Computed values

## LaYSc₂O₆ in I4̄2m, (110)-plane biaxial strain: +1.5%
PBEsol results
strain normal to the (110) plane: -1.213 %

## Co₃Cu in I4/mmm, (110)-plane biaxial strain: +1.6%
PBEsol results
strain normal to the (110) plane: -1.225 %

## rutile tin(IV) oxide in P4₂/mnm, (110)-plane biaxial strain: +1.2%
PBE results
strain normal to the (110) plane: -0.418 %

## ordered InP₀.₁₂₅As₀.₈₇₅ in I4̄2m, (110)-plane biaxial strain: -0.75%
PBEsol results
strain normal to the (110) plane: 0.583 %

## Sr2NbTiO6 in P4/mmm, +3% biaxial strain in the (110) plane
PBEsol results
strain normal to the (110) plane: -2.175 %

## MnFeNi₆ in P4/mmm, (110)-plane biaxial strain: -1.2%
PBE results
strain normal to the (110) plane: 0.826 %

## Mn6RuPtN2 in P4/mmm, +2% biaxial strain in the (110) plane
PBE results
remark: doubtful
strain normal to the (110) plane: -1.652 %

## AgIn in P4/mmm, (110)-plane biaxial strain: +2%
r²SCAN results
strain normal to the (110) plane: -2.208 %